* SnTi3S8 in P-4: BLYP (remark: doubtful: it relaxed to a cell whose proportions differ from the given one's by over 8%) hole eff. mass (directional harmonic avg.) 2.375 m_0
* CaMgAsI in Pmm2: AM05 (remark: doubtful) hole eff. mass (directional harmonic avg.) 1.965 m_0
* Co2SiWO7 in Cm: mBJ (remark: doubtful) hole eff. mass (directional harmonic avg.) 6.155 m_0
* tetragonal SrHfO3 in I4/mcm: DFT-PBE (remark: doubtful) hole eff. mass (directional harmonic avg.) 2.198 m_0
* Li4AsH in I4_1/a: WC hole eff. mass (directional harmonic avg.) 0.878 m_0, Voigt–Reuss–Hill shear modulus 11.97 GPa, Young's modulus E in the Hill approximation 31.59 GPa, elastic constant C11 40.72 GPa, elastic constant C12 23.35 GPa
* Zr3Si3N8 in R3, -3% biaxial strain in the (0001) plane: DFT-PBE hole eff. mass (directional harmonic avg.) 1.677 m_0
* B5P3N2 in R3m: DFT-PBEsol hole eff. mass (directional harmonic avg.) 0.317 m_0
* Ga3PAs2 in Cc, +2.25% biaxial strain in the (010) plane, other dimensions held: DFT-PBEsol hole eff. mass (directional harmonic avg.) 0.083 m_0, strain energy 11.44 meV atom⁻¹, mean in-plane normal stress in the tension-positive convention 3.731 GPa
* La2SO6 in C2/c, +1.6% biaxial strain in the (010) plane: DFT-PBE (remark: doubtful) hole eff. mass (directional harmonic avg.) 2.946 m_0
* vanadia (V2O5) in P-1, +3% biaxial strain in the (100) plane, other dimensions held: PBE+D3(BJ) (remark: doubtful) hole eff. mass (directional harmonic avg.) 2.498 m_0, strain energy 20.52 meV atom⁻¹
* GaAlBN3 in Cm, at 8 GPa: r²SCAN+D3(BJ) (remark: doubtful) hole eff. mass (directional harmonic avg.) 0.866 m_0
* HgZnPI in Pmm2, -1% biaxial strain in the (001) plane: DFT-PBEsol hole eff. mass (directional harmonic avg.) 0.352 m_0, strain energy 1.420 meV atom⁻¹, mean in-plane normal stress in the tension-positive convention -0.787 GPa
* cadmium(II) fluoride (CdF2), two-dimensional crystal: DFT-PBE (remark: doubtful) hole eff. mass (directional harmonic avg.) 1.956 m_0
* aluminium niobate (AlNbO4) in P-4m2: vdW-DF2 (remark: doubtful) hole eff. mass (directional harmonic avg.) 1.135 m_0
* zirconium titanate (ZrTiO4) in P2_1/m: DFT-PBEsol hole eff. mass (directional harmonic avg.) 2.005 m_0
* hexagonal caesium cadmium bromide: PBE+D3(BJ) (remark: doubtful) hole eff. mass (directional harmonic avg.) 1.000 m_0